Simulation summary

compound; case; method; remark; relative energy of the final state (zero: separated neutral dangling bond and H2 gas molecule) [eV]
N3≡Ga• dangling bond near the HfO2/GaN(0001) interface; 0.7 Å into the GaN from interface 1, the Ga face, (0001), of GaN against HfO2, total charge 0, reaction: Ga• + H2 → Ga-H + H; r2SCAN meta-GGA; "one path at one site in one model; the end was held apart, and is no minimum; the released atom ends up bonded, not free; not checked against measurements"; 1.04
2Si+1Ga-backed N dangling-bond trap near Si3N4 on polar-face GaN; 1.1 Å into the amorphous Si3N4 from interface 1, the Ga face, (0001), of GaN against Si3N4, total charge 0, reaction: N• + H2 → N-H + H; r2SCAN+rVV10; "one path at one site in one model; the released atom ends up bonded, not free; the products have a lower arrangement; not checked against measurements"; 0.81
Si dangling bond backed by two C and one N near the nitrided SiO2/4H-SiC(11-20) interface; 0.6 Å into the 4H-SiC from interface 2, total charge 0, reaction: Si• + H2 → Si-H + H; LC-ωPBE; "one path at one site in one model; the end was held apart, and is no minimum; the same calculation in HSE06 missed its lab check"; 0.87
2Ga+1Al-backed N dangling-bond trap near Si3N4 on polar-face Al0.25Ga0.75N; 1.0 Å into the Al0.25Ga0.75N from interface 2, the N face, (000-1), of Al0.25Ga0.75N against Si3N4, total charge 0, reaction: N• + H2 → N-H + H; HISS; "one path at one site in one model; the dangling bond's spin starts on another atom; the bonds that change differ from those named; the released atom ends up bonded, not free; an end point may not be fully relaxed; the path dips below its end; not checked against measurements"; 0.13